Simulation summary

With a calculation of effective masses (r²SCAN on HSE06's structure, without spin-orbit coupling), we obtain for barium tin oxide (Ba4Sn3O10) (I4/mmm, tetragonal) a minimum directional electron effective mass of 0.29 m_0, a m*_e along the heaviest axis of 0.76 m_0, a DOS effective mass of electrons m_de of 0.37 m_0, a CB to CB+1 separation ΔE at the CBM k-point of 1.57 eV, a minimum energy separation to the next conduction band for states near the CBM of 1.27 eV and an absolute CBM offset between spin channels of 0.00 eV.
With r²SCAN, we obtain for celestite (SrSO4) a minimum directional electron effective mass of 0.48 m_0, a m*_e along the heaviest axis of 0.51 m_0, a CB to CB+1 separation ΔE at the CBM k-point of 1.02 eV, a minimum energy separation to the next conduction band for states near the CBM of 0.88 eV, an absolute CBM offset between spin channels of 0.00 eV and an effective hole mass m_h* along the direction of smallest mass of 2.17 m_0.